First-principles data

r2SCAN run on CaHgGe (P6₃mc) finished: spectral reflectance R(λ) at 450 nm = 66 %, spectral reflectance R(λ) at 550 nm = 62 %, spectral reflectance R(λ) at 633 nm = 56 %, spectral reflectance R(λ) at 650 nm = 55 %
HSE06 run on Cs₃Bi₇Se₁₂ (Cm) finished: calculated band gap = 1.14 eV
r2SCAN run on Zr₂Zn₁₆Al (R3m) finished: formation energy = -0.18 eV/atom
r²SCAN shifted to the HSE06 gap run on ordered Mg₀.₅Cd₀.₅O (Pmmn) finished: refractive index in the long-wavelength limit = 1.99, clamped-ion dielectric permittivity ε(∞) = 3.94, real part of the complex refractive index at 589 nm = 2.05, long-wavelength refractive-index anisotropy = 0.074, refractive-index anisotropy at 589 nm = 0.087, lowest photon energy with direct absorption coefficient α_dir ≥ 1 μm⁻¹ = 3.37 eV